amorphous InGaZnO4 (cooled at 3 K/ps), Zn atom (bonded to 4 O; 3.84 Å from the defect) at an O vacancy (charge 0; the missing O was bonded to 3 Ga; nearest metals Ga at 1.7 Å, Ga at 1.9 Å, Ga at 2.4 Å, Ga at 2.8 Å and Zn at 3.3 Å) by LAK on r2SCAN geometries (remark: such values missed their lab check; a learned potential made the glass) -> quadrupole coupling C_Q of ⁶⁷Zn -14.5 MHz